Formula	Symmetry	Functional	Average interband ε₂ between 800 and 2500 nm
hexagonal ditungsten trinitride	-	r²SCAN+rVV10	3.6
Sc7Ir2S2	Imm2	r2SCAN	34
SrAu6Si	R-3m	r2SCAN	28
Nb5Ga2Ge	I4/mcm	r2SCAN	36
La3Pt8Bi	R3m	r2SCAN	39
RhSnSb	P2_1/c	r2SCAN	18
Pt6BBi2	C2/m	r2SCAN	44
ZrTaRh2	Amm2	r2SCAN	37
La6PdGa2	P-62m	r2SCAN	54
Ag4Au3In2	P-1	r2SCAN	44
La2Ir	Pnma	r2SCAN	32
BaNiCuAs2	I-4m2	r2SCAN	21
HoPd2Ge	Pnma	r2SCAN	31
Sc2W2C3	C2/m	r2SCAN	33
HfZr3Ge2	Fmm2	r2SCAN	27
RhGeSe4	C2/m	r²SCAN+rVV10	15
Ta2MoGa	P4/mmm	r2SCAN	36
WRu3	Imm2	r2SCAN	57
CaLa5Ir4	C2/m	r2SCAN	30
YGa2	P6/mmm	r2SCAN	11
La2Au3Al4Si	P-4m2	r2SCAN	32
Ca2Pd6As2P3	I4/mmm	r2SCAN	24
DyRhBi	P-62m	r2SCAN	25
Sc2CuAs	P21/m	r2SCAN	18
CoPtTe4	C2/m	r²SCAN+rVV10	26
SrCo2Sb2	I4/mmm	r2SCAN	17
δ-titanium nitride	-	r2SCAN	8.3
Ba2Cu6P3	P-62m	r2SCAN	6.9
Nb3Ag2	I4/mmm	r2SCAN	39
Y5Bi4Te	I4/m	r²SCAN+rVV10	3.5
MoAs2	C2/m	r2SCAN	20
Rh6ZnAl5	Cmmm	r2SCAN	19